CuLuO<sub>3</sub> (#62)
functional: r2SCAN+D3(BJ)-ATM
volume: 10.7 Å³ per atom

ZrSiO<sub>4</sub> (#141), W<sub>Si</sub>, substituted fraction x = 1/6
functional: r2SCAN
lattice parameter along the a axis: 6.653 Å
unit cell dimension c: 6.142 Å
average distance from the impurity site to the 4 nearest atoms: 1.865 Å
volume change per atom: 3.368 %

Y5HfP6 (C2/m), (010) surface, 17.6 Å film
functional: r2SCAN+SOC
electronic DOS in a window of about ±0.2 eV centered on the Fermi energy: 0.178 states/eV per atom

AgZnGa, (11-20) film, about 9 Å thick, with Au for the outermost Ag
functional: LDA
remark: doubtful
electronic DOS in a window of about ±0.2 eV centered on the Fermi energy: 0.286 states/eV per atom

Ru2Te3 (R-3)
functional: r2SCAN
volume: 22.8 Å³ per atom

YMg<sub>5</sub> (#155), neutral V<sub>Mg</sub> (next to 9 Mg and 3 Y), 24-atom host supercell
functional: LAK
electronic DOS in a window of about ±0.4 eV centered on the Fermi energy: 0.624 states/eV per atom

GaZnCu<sub>6</sub> (#187), Au<sub>Cu</sub> (site 1 of 2), substituted fraction x = 1/18
functional: r2SCAN+SOC
electronic DOS in a window of about ±0.4 eV centered on the Fermi energy: 0.281 states/eV per atom

AgNiCo<sub>2</sub> (#123), Al<sub>Ni</sub>, substituted fraction x = 1/8
functional: vdW-DF2
electronic DOS in a window of about ±0.4 eV centered on the Fermi energy: 1.305 states/eV per atom
spin polarization near the Fermi level: -72.03 %
net spin magnetisation per cell: 28.8 μB
largest on-site spin moment: 1.686 μB

Ga<sub>2</sub>Cu<sub>5</sub>Mg (#123), neutral O<sub>i</sub>, 32-atom host supercell
functional: LDA
electronic DOS in a window of about ±0.4 eV centered on the Fermi energy: 0.254 states/eV per atom

GaIn<sub>3</sub>Te<sub>2</sub>Se<sub>2</sub> (#156), neutral Ga<sub>Te</sub> (site 2 of 4), 48-atom supercell, referenced to the pure elements
functional: LDA
remark: doubtful: it includes the strain energy of another functional's geometry
formation energy: 2.52 eV

SnGeSe<sub>4</sub> (#15), free-standing 2D crystal, 1-layer slab
functional: rVV10
remark: doubtful: the gap is so narrow that the bands may be inverted
average electron effective mass: 0.32 m₀

Ga<sub>2</sub>La<sub>8</sub>Si (#2), neutral V<sub>La</sub> (next to 1 Ga, 3 La and 2 Si), 33-atom host supercell
functional: r2SCAN
average outward displacement of the defect's nearest neighbors: -0.092 Å
maximum host-atom displacement: 0.758 Å